DFT results

Calculations on the gas-phase dissociative electron attachment e⁻ + Hdmae → (CH3)2NCHCH2OH⁻ + H (parent molecule: 2-dimethylaminoethanol) with PBE0-D3(BJ)//ωB97X-D3(BJ) (remark: not checked against measurements) yield a thermodynamic threshold (T = 0 K) of 3.58 eV.